{"compound": "gas-phase reaction TeCl(OEt) → TeCl + OEt", "method": "CCSD(T)//PBE0-D3(BJ)", "remark": "not checked against measurements; spin-orbit coupling is treated only roughly", "bond-breaking enthalpy at 298 K [kJ/mol]": 226.4}
{"compound": "adsorbed NH2NH on N/Ti-terminated TiN(100)", "method": "rev-vdW-DF2", "remark": "this method missed its lab check", "formation energy relative to NH3(g) and H2(g) [eV]": 0.95}
{"compound": "perovskite (SrTiO3)_4 containing 1 Sr-site La and 1 Ti-site Al", "system": "lowest arrangement found, (001) film clamped to the lattice of SrRuO3, space group P1, pseudocubic axes a ≤ b", "method": "PBEsol on r2SCAN+rVV10 geometries", "remark": "not checked against measurements; for one orientation of the dopants", "site-averaged aa component of the Sr Born effective charge tensor [e]": 2.58, "mean Sr BEC along b [e]": 2.58, "Born effective charge along c averaged over all Sr ions [e]": 2.60, "site-averaged aa component of the La Born effective charge tensor [e]": 4.41, "mean La BEC along b [e]": 4.14, "Born effective charge along c averaged over all La ions [e]": 4.18}
{"compound": "hydroxylated monoclinic HfO2(-111), with 2.3 terminal OH and 2.3 bridging OH per nm²", "system": "F atom (in F5Mo; bonded to Mo; one of 2 alike) of the adsorbed product of the step O-H* + MoF6 → O-MoF5* + HF, coverage 0.76 per nm²", "method": "PBEsol ΔSCF on r2SCAN+rVV10 geometries", "remark": "its lab check passed, but had no case like this; the product may have lower forms", "F 1s BE (vs. E_vac of the adsorbate-free surface, one-point calibration to experiment) [eV]": 689.80}
{"compound": "N on O's site in amorphous In-Ga-Zn oxide (In:Ga:Zn = 1:1:2)", "system": "at an O site originally bonded to Zn at 1.93 Å, Zn at 2.01 Å, In at 2.08 Å, Zn at 2.11 Å, Fermi level at the conduction band minimum, against ½N2 and ½O2", "method": "r2SCAN", "remark": "a learned potential made the glass; not checked against measurements, and a related check on crystals missed; a single hole may be bound too weakly; one site in one model", "energy of formation for charge state 0 [eV]": 4.56}
{"compound": "the gas-phase ion-pair formation e⁻ + MoCl4(NCMe) → MoCl4⁻ + MeCN⁺ + e⁻", "system": "NCMe: acetonitrile", "method": "B2GP-PLYP-D3(BJ)//ωB97X-D3(BJ)", "remark": "not checked against measurements", "thermochemical threshold at 0 K [eV]": 10.27}
{"compound": "α-quartz SiO2(0001) with 9.7 geminal silanols per nm²", "system": "recoil ejection of OH from the surface, OH with 1 O-Si bond to the surface given 8.136 eV of translational energy straight out along the normal, its O starting 0.01 Å under the highest atom, single run in a 1.44 nm² cell at 0 K", "method": "r2SCAN molecular dynamics", "net restoring force F acting on the recoiling OH at 5.76 fs [eV/Å]": 3.98, "net restoring force F acting on the recoiling OH at 12.32 fs [eV/Å]": 4.00, "net restoring force F acting on the recoiling OH at 20.32 fs [eV/Å]": 3.19, "net restoring force F acting on the recoiling OH at 29.32 fs [eV/Å]": 1.73, "net restoring force F acting on the recoiling OH at 42.82 fs [eV/Å]": 0.80, "net restoring force F acting on the recoiling OH at 57.82 fs [eV/Å]": 0.41}
{"compound": "bcc Mo(110) / one sheet of graphene / fcc Cu(111) junction", "system": "listed bottom to top, matched 7:9:9 in surface cells, largest strain 2.4%, twist angles 6° then 0° between close-packed rows of neighbouring layers, using the sheet's zigzag rows", "method": "PBEsol + Landauer transport", "remark": "the same calculation in r2SCAN missed its lab check on sharp joins of pure metals; an idealized interface", "AR [fΩ m²]": 3.23, "mean reflection coefficient for electrons arriving from the bottom Mo layer [%]": 79.9, "mean electron reflection probability for incidence from the upper Cu [%]": 78.2, "Landauer–Büttiker conductance per unit area [×10¹⁵ S/m²]": 0.2448}
{"compound": "InGaZnO4 in the amorphous phase", "system": "O atom (bonded to 2 In, 1 Ga and 1 Zn; 3.31 Å from the defect) at an O vacancy (charge +2; the missing O was bonded to 1 In, 1 Ga and 1 Zn; nearest metals Zn at 2.0 Å, Ga at 2.3 Å, In at 2.5 Å, Ga at 3.1 Å and Ga at 3.3 Å)", "method": "HSE06 on r2SCAN geometries", "remark": "such values missed their lab check; a learned potential made the glass", "¹⁷O quadrupolar coupling constant C_Q [MHz]": 4.00}
{"compound": "CO adsorbed on Ru(10-15) precovered with 8.9 CO per nm²", "system": "1.35 nm² cell", "method": "RPBE//rev-vdW-DF2", "remark": "the same calculation in rev-vdW-DF2 missed its lab check on clean surfaces; the layer rearranges into a higher form than its reference, and a lower one may exist; the search may have missed a lower arrangement of the layer", "binding energy to the surface (negative if bound) [eV]": -0.55, "adsorption energy relative to that on the clean surface (positive = destabilized) [eV]": 0.87}
{"compound": "reaction [VF5(H2O)]²⁻ + F⁻ ⇌ [VF6]³⁻ + H2O in aqueous solution", "method": "LC-ωPBE-D3(BJ)/SMD//B3LYP-D4 with no outer waters", "remark": "the same calculation in ωB97M-V/SMD missed its lab check; the method's mean absolute error on like measurements is 8.8 log units", "log stability constant (log₁₀ K) at 25 °C": 5.2}
{"compound": "wurtzite CoO(0001) with 5.7 bridging OH per nm² (a model of cobalt's native oxide)", "system": "HfCl4 adsorbed on a full inhibitor layer of acetic acid (bound by AcOH + OH* → C2H3O2* + H2O; 5.7 per nm²), 1.40 nm² cell, gas at 10 Pa", "method": "transition-state theory on optB88-vdW//r2SCAN+rVV10", "remark": "not checked against measurements; this method nearly closes the oxide's gap; with estimated vibrations", "log10(equilibrium coverage) of the molecularly adsorbed species at 250 °C, as a fraction of sites and with reactions neglected": -9.3}
{"compound": "cubic Si", "space_group": "No. 227", "system": "primary knock-on silicon atom, primary knock-on atom with 4 bonds to Si, given 14.3 eV of kinetic energy along [-0.6 1 -0.49], 18° from head-on with a bonded neighbor, aimed 0.7 Å wide of the Si atom 2.2 Å ahead, one 144-atom simulation at 0 K", "method": "PBEsol on r2SCAN geometries", "remark": "not checked against measurements", "trajectory's peak potential energy above that of the defect-free crystal [eV]": 9.98}
{"compound": "pristine molybdenum (110) substrate", "system": "surface Mo atom (bonded to H and 10 Mo, and to C of the adsorbate; 0.1 Å above the adsorbate-free surface's top heavy atom; one of 2 alike) beside the adsorbed product of the step Me* → CH2* + H* (earlier: Me is adsorbed alone), adsorbate coverage of 0.89 per nm²", "method": "r2SCAN on r2SCAN+rVV10 geometries", "remark": "the product may have lower forms", "initial-state Bader charge of Mo (no core hole) [e]": 0.35, "final-state Bader charge of Mo, including the core-hole charge [e]": -0.10}
{"compound": "GeI⁺ formation from gas-phase GeI2 (e⁻ + GeI2 → GeI⁺ + I + 2e⁻)", "method": "CCSD(T)//ωB97X-D3(BJ)", "remark": "not checked against measurements", "thermochemical threshold at 0 K [eV]": 9.77}
{"compound": "electron-induced loss of a singly charged oxygen cation from gas-phase TaO(NH2)2 leaving neutral Ta(NH2)2 and 2 free electrons", "method": "r2SCAN-D4//ωB97X-D3(BJ)", "remark": "not checked against measurements", "thermochemical threshold at 0 K [eV]": 22.19}
{"compound": "O vacancy in the vicinity of the a-SiO2/a-Al2O3 interface", "system": "z = 2.1 Å into a-Al2O3 (z = 0 at interface 2), bonding neighbors: 3 Al", "method": "HSE06", "remark": "one site in one model; the glass itself may hold the carrier; this method missed its lab check", "0/-2 trap level above the valence band edge of amorphous Al2O3 [eV]": 5.16, "trap depth below the conduction band of amorphous Al2O3, 0/-2 transition [eV]": 0.28, "0/-2 trap level above the valence band edge of amorphous SiO2 [eV]": 5.65, "trap depth below the conduction band of amorphous SiO2, 0/-2 transition [eV]": 1.83}
{"compound": "gas-phase reaction CdMe → Cd + Me", "method": "CCSD(T)//PBE0-D3(BJ)", "bond-breaking enthalpy at 298 K [kJ/mol]": 36.1}
{"compound": "reaction Ga(OH)2(H2O)-NHGa(OH)2(H2O) + HO2⁻ (aq, Ga-N cleavage, anion O-O bond kept, GaN cluster model)", "system": "3 additional explicit water molecules, 1 M etchant, pathway in which the metal first binds the incoming group", "method": "LC-ωPBE-D3(BJ)/SMD//B3LYP-D4", "remark": "this method missed its lab check; the metal has fewer neighbors than in many solids, so may react far more easily than its film; the metal may hold too few waters; ωB97M-V's barriers on metals are below measured ones; forms with a further bridge, which can be much lower, were left out", "Gibbs free energy barrier at 25 °C (largest rise from the reactants or any preceding minimum) [kJ/mol]": 80.4, "log10 of the Eyring rate constant per bond (s⁻¹) at 25 °C and 1 M etchant": -1.3}
{"compound": "amorphous In2O3", "system": "In atom (bonded to 5 O; to 6 O without the defect; 2.40 Å from the defect) at an O vacancy holding two H (charge +2; as one H on metal and a hydroxyl; the missing O was bonded to 4 In; nearest metals In at 2.0 Å, In at 2.3 Å, In at 2.4 Å, In at 3.0 Å and In at 3.7 Å)", "method": "LAK on r2SCAN geometries", "remark": "such values missed their lab check, which had only other elements; a learned potential made the glass", "¹¹⁵In C_Q [MHz]": 187}
{"compound": "Mo + In system (two neutral atoms in free space)", "system": "lowest electronic state found, relative to the separated-atom limit", "method": "scalar-relativistic LDA", "remark": "not checked against measurements", "energy relative to the separated atoms at R = 0.35 Å [eV]": 8177.8, "energy relative to the separated atoms at R = 0.4 Å [eV]": 5604.2, "energy relative to the separated atoms at R = 0.45 Å [eV]": 3994.2, "energy relative to the separated atoms at R = 0.5 Å [eV]": 2952.4, "energy relative to the separated atoms at R = 0.6 Å [eV]": 1695.2, "energy relative to the separated atoms at R = 0.7 Å [eV]": 989.7}
{"compound": "an isolated pair of neutral Cd and Xe atoms", "system": "lowest electronic state found, positive if the Xe end is positive", "method": "scalar-relativistic r2SCAN", "dipole moment at a separation of 2.4 Å [D]": 3.62, "dipole moment at a separation of 2.6 Å [D]": 2.95, "dipole moment at a separation of 2.8 Å [D]": 2.31, "dipole moment at a separation of 3 Å [D]": 1.75, "dipole moment at a separation of 3.25 Å [D]": 1.19, "dipole moment at a separation of 3.5 Å [D]": 0.77}
{"compound": "tetragonal Zr2Si", "space_group": "No. 140", "method": "r2SCAN", "remark": "not checked against measurements", "total Fermi surface area, summed over both spins [Å⁻²]": 15.9, "mean Fermi velocity vF [×10⁵ m/s]": 4.98, "electronic density of states at the Fermi energy, N(EF) [states/(eV atom)]": 0.438}
{"compound": "reaction Al(CH3)* + H* → Al* + CH4* on Al-terminated γ-TiAl(110)", "method": "harmonic transition-state theory on RPBE//rev-vdW-DF2", "log10 of the forward rate constant in s⁻¹ at 200 °C, per site at unit coverages": -10.6, "log10 of the forward rate constant in s⁻¹ at 300 °C, per site at unit coverages": -6.5, "log10 of the forward rate constant in s⁻¹ at 400 °C, per site at unit coverages": -3.6, "log10 of the reverse reaction rate per site in s⁻¹ at unit coverages and 300 °C": -1.1}